Calculated properties

| crystal | symmetry | case | functional | remark | result | measured |
|---|---|---|---|---|---|---|
| ordered Zr0.5Ti0.5SnSe | P4mm | - | DFT (PBEsol) | - | density of states within about 0.2 eV of the Fermi level 0.410 states/eV per atom | - |
| Pb1 Pt1 Ti1 | F-43m | - | RPA@r2SCAN | - | formation energy -0.56 eV/atom | - |
| As1 Co1 S1 | Pmn2_1 | started as P21 | DFT (PBEsol) | - | density of states within about 0.2 eV of the Fermi level 0.087 states/eV per atom; energy relative to the Pca21 structure 9.83 meV/atom | - |
| Bi1 Ca2 Nb1 O6 | C2/m | -3% uniaxial strain along [010], other dimensions held | mBEEF | - | hole mass (harmonic mean over directions) 0.501 m_e | - |
| Cd1 Cl6 Cs1 Y1 | P312 | on the lattice of CsScCdCl6 | r2SCAN meta-GGA | doubtful | hole mass (harmonic mean over directions) 4.336 m_e | - |
| Co3 Sb1 Sn2 | P4/mmm | - | rSCAN | doubtful | density of states within about 0.2 eV of the Fermi level 0.373 states/eV per atom | - |
| Cu6 Pt1 Rh1 | P-6m2 | - | PBEsol+SOC | - | density of states within about 0.2 eV of the Fermi level 0.610 states/eV per atom | - |
| Al6 La1 Mn2 Y1 | Fm-3m | - | r2SCAN meta-GGA | - | bulk modulus 93 GPa | - |
| ordered ScHf3As0.5P1.5 | Amm2 | - | DFT (PBEsol) | - | formation energy -0.96 eV/atom | - |
| Cr1 Mo1 N3 V1 | P3m1 | - | SevenNet-0 (machine-learned potential) | without LO-TO splitting | highest zone-center phonon frequency 834 cm-1 | - |
| Ga5 In1 P2 Sb4 | P3m1 | +0.75% biaxial strain in the (0001) plane | r2SCAN meta-GGA | - | strain normal to the (0001) plane -0.293 % | - |
| Mg2 Pb5 Se2 Te5 | R3m | +1% biaxial strain in the (0001) plane | r2SCAN meta-GGA | - | calculated smallest direct gap 0.890 eV | - |
| Ag2 Ca1 Cu1 F8 | I-4 | - | DFT (PBEsol) | - | calculated band gap 0.00 eV | - |
| Br6 Cs2 Hg1 Pd1 | I4/mmm | - | DFT-LDA | - | median energy of the optical transitions 3.655 eV | - |
| O10 Pb4 Zr3 | I4/mmm | - | r2SCAN meta-GGA | - | mean electron effective mass 0.42 m_e | - |
| Li2InBS4 | Fmm2 | - | HSE06 hybrid DFT | doubtful: it includes the strain energy of another functional's geometry | energy relative to the I-4 order 29.46 meV/atom | - |
| Cd1 La2 O2 Pd1 Sb2 | P-4m2 | - | MS-PBEl | - | density of states within about 0.2 eV of the Fermi level 0.283 states/eV per atom | - |
| Pt3 S4 Se6 Ti2 | P3m1 | at 2 GPa | r2SCAN+D3(BJ) | - | change in volume -5.080 % | - |
| Ni9ZnP2 | P4/mmm | - | DFT (PBEsol) | without LO-TO splitting | highest zone-center phonon frequency 326 cm-1 | - |
| Ba2Cu2Cd2Te5 | C2/m | - | DFT (PBEsol) | - | lowest optical phonon at the zone centre (negative if imaginary) 27.04 cm⁻¹ | - |
| ordered Ge0.5Sn0.5SSe | Cm | on the lattice of TiSnS2Se2 | HSE06+D3(BJ) | - | calculated smallest direct gap 1.360 eV | - |
| Be2 Se3 Te2 Zn3 | Cm | - | r2SCAN meta-GGA | - | mean electron effective mass 0.17 m_e | - |
| Cl3 Mo1 | Pm-3m | at 1 GPa | r2SCAN meta-GGA | - | lattice constant a 4.751 Å; density 3.133 g/cm³; mean distance to the nearest neighbour 2.375 Å; shortest distance from Mo to its first shell of neighbours 2.375 Å; longest distance from Mo to its first shell of neighbours 2.375 Å; change in volume -1.514 % | Cl3 Mo1 (monoclinic) at ambient pressure: density 3.74 g/cm³ (298 K) |
| Al3 In4 P4 Sb3 | R3m | - | PET-OMAD-S (machine-learned potential) | without LO-TO splitting | highest zone-center phonon frequency 426 cm-1 | - |
| NpRh2Ge2 | I4/mmm | +1.5% uniaxial strain along [001] | MACE-MPA-0 (machine-learned potential) | - | volume 17.9 Å³/atom | - |
| Al4 Cu2 Ni1 Rh1 | Imma | - | HSE06 hybrid DFT | - | density of states within about 0.4 eV of the Fermi level 0.238 states/eV per atom | - |
| CaC2-III | C2/m | - | r2SCAN meta-GGA | - | calculated band gap 2.53 eV | - |
| In1 Sb1 Te2 | P4/mmm | - | MS2 | - | calculated band gap 0.00 eV | - |
| Ba3 Fe1 Mn2 O9 | P3m1 | -0.75% biaxial strain in the (0001) plane | MACE-MPA-0 (machine-learned potential) | doubtful | volume 12.9 Å³/atom | - |
| β-GaSe | - | +1% uniaxial strain along [0001], other dimensions held | HSE06+D3 | - | mean distance to the nearest neighbour 2.455 Å; shortest distance from Ga to its first shell of neighbours 2.451 Å; longest distance from Ga to its first shell of neighbours 2.458 Å | - |
| AgFe4MnSe8 | F-43m | - | DFT (PBEsol) | not the ground state | volume 18.1 Å³/atom | - |
| Ag4 Cd1 Ga3 Sr2 | P-4m2 | - | PET-OMAD-S (machine-learned potential) | - | elastic constant C44 23.08 GPa; Poisson's ratio (Hill average) 0.370; longitudinal speed of sound in a polycrystal 3.370 km/s; transverse speed of sound in a polycrystal 1.531 km/s; elastic Debye temperature 183.8 K | - |